LDA gives a neutral germanium vacancy (VGe) in Si<sub>2</sub>CGe in R3m, no. 160 (28-atom supercell, referenced to the pure elements) (remark: doubtful) a ΔE<sub>f</sub> of -2.1 eV.

r2SCAN gives a neutral calcium-on-iron antisite defect (CaFe) in CaFeP<sub>2</sub>O<sub>7</sub> in P-1, no. 2 (44-atom supercell, referenced to the pure elements) (remark: doubtful: it includes the strain energy of another functional's geometry) a ΔE<sub>f</sub> of -4.8 eV.

rSCAN gives a neutral tin vacancy (VSn) in titanium tin selenide TiSnSe<sub>4</sub> in P-3m1, no. 164 (24-atom supercell, referenced to the pure elements) (remark: doubtful: it includes the strain energy of another functional's geometry) a ΔE<sub>f</sub> of 4.3 eV.

LDA predicts that a neutral sodium-on-tungsten antisite defect (NaW) in cubic sodium wolframate (56-atom supercell, referenced to the pure elements) (remark: doubtful: it includes the strain energy of another functional's geometry) has a ΔE<sub>f</sub> of 15.9 eV.

PBE gives a neutral O vacancy (site 3 of 4) in CdCu3O4 in P3m1 (32-atom cell, from the pure elements) a ΔE<sub>f</sub> of 0.9 eV.

LDA predicts that a neutral tellurium vacancy (VTe) (site 7 of 7) in ScGeBi<sub>3</sub>Te<sub>7</sub> in P3m1, no. 156 (36-atom supercell, referenced to the pure elements) (remark: doubtful: it includes the strain energy of another functional's geometry) has a ΔE<sub>f</sub> of 3.2 eV.

SevenNet-l3i5 (machine-learned potential) gives a neutral arsenic-on-aluminum antisite defect (AsAl) (site 3 of 3) in gallium aluminum arsenide Ga<sub>5</sub>Al<sub>3</sub>As<sub>8</sub> in P3m1, no. 156 (48-atom supercell, referenced to the pure elements) a ΔE<sub>f</sub> of 1.4 eV.

PBE+D3(BJ) predicts that a neutral sulfur vacancy (VS) (site 2 of 4) in tantalum niobium tungsten sulfide TaNbW<sub>2</sub>S<sub>8</sub> in Imm2, no. 44 (24-atom supercell, referenced to the pure elements) has a ΔE<sub>f</sub> of 3.0 eV.

MACE-MPA-0 (machine-learned potential) predicts that a neutral tin vacancy (VSn) in SnGe<sub>6</sub>C in P3m1, no. 156 (32-atom supercell, referenced to the pure elements) has a ΔE<sub>f</sub> of 3.4 eV.

PBE predicts that a neutral Al-on-Cu antisite in CuAl7 in R-3m (32-atom cell, Al-rich) has a ΔE<sub>f</sub> of 0.0 eV.

SevenNet-0+D3(BJ) (machine-learned potential) gives a neutral gallium vacancy (VGa) (site 7 of 8) in Ga<sub>8</sub>TeSe<sub>7</sub> in P3m1, no. 156 (48-atom supercell, referenced to the pure elements) a ΔE<sub>f</sub> of 1.9 eV.

MACE-MPA-0 (machine-learned potential) predicts that a neutral aluminum vacancy (VAl) in wurtzite aluminium arsenide (supercell size: 72 atoms, chemical potential limit: Al-rich) has a ΔE<sub>f</sub> of 3.5 eV.

PET-OMat-S (machine-learned potential) predicts that a neutral aluminum-on-indium antisite defect (AlIn) in indium gallium aluminum arsenide In<sub>2</sub>GaAlAs<sub>4</sub> in P-42m, no. 111 (32-atom supercell, referenced to the pure elements) has a ΔE<sub>f</sub> of -0.5 eV.

PET-OMat-S (machine-learned potential) gives a neutral V vacancy in VNiSi in F-43m (24-atom cell, from the pure elements) a ΔE<sub>f</sub> of 0.6 eV.

PBEsol gives a neutral hydrogen interstitial (H<sub>i</sub>) in hafnium niobium nitride Hf<sub>2</sub>NbN<sub>3</sub> in Immm, no. 71 (30-atom supercell, referenced to the pure elements) a ΔE<sub>f</sub> of 1.5 eV.

AM05 predicts that a neutral selenium vacancy (VSe) (site 2 of 2) in Cd<sub>2</sub>SeTe in P2, no. 3 (24-atom supercell, referenced to the pure elements) (remark: doubtful: it includes the strain energy of another functional's geometry) has a ΔE<sub>f</sub> of 2.9 eV.

PBE gives a neutral sulfur vacancy (VS) in B1 lead monosulfide (supercell size: 32 atoms, chemical potential limit: S-rich) (remark: doubtful: it includes the strain energy of another functional's geometry) a ΔE<sub>f</sub> of 1.8 eV.

PBE predicts that a neutral Hf vacancy (next to 3 Se and 3 Te) in HfTaSe3Te in Pm (24-atom cell, from the pure elements) (remark: doubtful: it includes the strain energy of another functional's geometry) has a ΔE<sub>f</sub> of 3.5 eV.

PBEsol predicts that a neutral germanium vacancy (VGe) in MoGeSi in I4mm, no. 107 (27-atom supercell, referenced to the pure elements) has a ΔE<sub>f</sub> of 2.8 eV.

PBE predicts that a neutral aluminum-on-magnesium antisite defect (AlMg) in MgAl<sub>2</sub> intermetallic in I4/mmm, no. 139 (supercell size: 27 atoms, chemical potential limit: Mg-rich) has a ΔE<sub>f</sub> of 0.0 eV.

PBE gives a neutral aluminum vacancy (VAl) in scandium orthoaluminate (ScAlO<sub>3</sub>) in C2/m, no. 12 (30-atom supercell, referenced to the pure elements) a ΔE<sub>f</sub> of 11.2 eV.

SevenNet-l3i5+D3(BJ) (machine-learned potential) predicts that a neutral sulfur vacancy (VS) (next to 3 Al and 1 Ga) in gallium aluminum sulfide GaAlS<sub>3</sub> in C2/m, no. 12 (30-atom supercell, referenced to the pure elements) has a ΔE<sub>f</sub> of 2.9 eV.

PBEsol predicts that a neutral Pd vacancy in Heusler LiPd2Ge in Fm-3m (32-atom cell, from the pure elements) has a ΔE<sub>f</sub> of 0.8 eV.

LDA predicts that a neutral H interstitial in RuCuAl4 in I422 (24-atom cell, from the pure elements) (remark: doubtful: it includes the strain energy of another functional's geometry) has a ΔE<sub>f</sub> of 0.0 eV.

MACE-MPA-0 (machine-learned potential) predicts that a neutral germanium-on-tin antisite defect (GeSn) in SnGe<sub>2</sub>SeTe<sub>2</sub> in Cm, no. 8 (24-atom supercell, referenced to the pure elements) has a ΔE<sub>f</sub> of 0.4 eV.

PBE gives a neutral gallium vacancy (VGa) in indium gallium arsenide In<sub>2</sub>GaAs<sub>3</sub> in P3m1, no. 156 (24-atom supercell, referenced to the pure elements) (remark: doubtful) a ΔE<sub>f</sub> of 3.0 eV.

SevenNet-l3i5 (machine-learned potential) gives a neutral indium-on-gallium antisite defect (InGa) in indium gallium magnesium oxide InGaMgO<sub>4</sub> in R3m, no. 160 (28-atom supercell, referenced to the pure elements) a ΔE<sub>f</sub> of 1.3 eV.

r²SCAN+D4 gives a neutral Sb vacancy in BSbO4 in I-4 (24-atom cell, from the pure elements) (remark: doubtful: it includes the strain energy of another functional's geometry) a ΔE<sub>f</sub> of 11.0 eV.

PET-OMat-S (machine-learned potential) predicts that a neutral C interstitial in AgCrTe2 in R3m (28-atom cell, from the pure elements) has a ΔE<sub>f</sub> of 2.9 eV.

PET-MAD-S 1.6+D3(BJ) (machine-learned potential) predicts that a neutral Te-on-S antisite (site 1 of 3) in Sb2STe2 in P1 (30-atom cell, from the pure elements) has a ΔE<sub>f</sub> of 0.1 eV.

LAK gives a neutral aluminum-on-rhodium antisite defect (AlRh) in RhAl<sub>3</sub> intermetallic in Pm-3m, no. 221 (supercell size: 32 atoms, chemical potential limit: Rh-rich) (remark: doubtful: it includes the strain energy of another functional's geometry) a ΔE<sub>f</sub> of 3.3 eV.

optB88-vdW gives a neutral carbon interstitial (C<sub>i</sub>) in magnesite (magnesium carbonate) in R-3c, no. 167 (30-atom supercell, referenced to the pure elements) (remark: doubtful: it includes the strain energy of another functional's geometry) a ΔE<sub>f</sub> of 5.8 eV.